When Hg₂Mg₄SeTe₅ (#156) is calculated with HSEsol, the calculated smallest direct gap is 0.922 eV.
When stannite Cu₂CdSnS₄ (#121) (+1% uniaxial strain parallel to [110]) is calculated with SCAN, the calculated smallest direct gap is 0.283 eV. Experimentally, unstrained Cu2CdSnS4 (I-42m) has a band gap of 1.37 eV.
We ran WC on NaCl-type CdS (remark: doubtful: the gap is so narrow that the bands may be crossed or inverted) and found that its calculated smallest direct gap is 1.783 eV. When CdS (P63mc) is measured, the band gap is 2.45 eV (298 K).
We ran LDA on NaCd₂InS₄ (#121) and found that its calculated smallest direct gap is 1.265 eV.